First-principles data

formula & symmetry & case & functional & remark & result \\
\hline
ordered MgSe$_{0.25}$Te$_{0.75}$ & I-42m & - & r2SCAN & without LO-TO splitting & highest phonon wavenumber at q = 0 (without LO–TO splitting) 294 cm^-1 \\
VMo & Pm-3m & - & RPA@r²SCAN & - & formation energy -0.09 eV atom⁻¹ \\
CaO2 & C2/c & -1.5% biaxial strain in the (001) plane & PET-OMat-S (machine-learned potential) & - & mean atomic volume 12.5 Å³ per atom \\
WV2 & I41/amd & - & HSE06 & - & calculated band gap 0.00 eV \\